Simulation summary

| crystal | symmetry | system | functional | remark | result |
|---|---|---|---|---|---|
| LaZr2CrN4 | P2_1/m, no. 11 | neutral vacant chromium site (VCr), 32-atom supercell, referenced to the pure elements | r2SCAN | - | ΔEf -0.29 eV |
| Tl2PtCl6(111) | Fm-3m, no. 225 | 11.2 Å slab | r2SCAN | - | computed E_gap 1.96 eV |
| AcHBrI | R3m, no. 160 | sulfur substituting for bromine (SBr), site fraction 1/7 | DD-r2SCANH | - | computed largest energy gap near the Fermi level 3.600 eV; total magnetic moment per cell 1 μB; largest atomic spin magnetic moment 0.491 μB |
| HfPdZn4 | P4/mmm | (110) surface, 10.6 Å film | r2SCAN | - | vacuum work function 4.33 eV |
| LiScPdSn(110) | F-43m, no. 216 | 6.8 Å slab | r2SCAN | - | γ_surf 1.18 J/m² |
| IrPt | P4/nmm | - | HSE06 | doubtful: it includes the strain energy of another functional's geometry | heat of formation 0.01 eV per atom |
| Zr3S | Cmcm, no. 63 | - | r2SCAN | - | near-Fermi-level density of states (DOS, window half-width ≈ 0.4 eV) 0.641 states/eV per atom |
| BaCdOPo(11-20) | P6_3mc, no. 186 | 4.5 Å slab | HSE06 | - | valence band maximum below the vacuum level 5.04 eV |